Computed values

- HfZrCN [P3m1, No. 156], neutral Hf-site vacancy (VHf) (next to 3 C and 3 N), simulation box of 32 atoms: r²SCAN average outward movement of the atoms coordinating the defect site 0.105 Å, maximum host-atom displacement 0.120 Å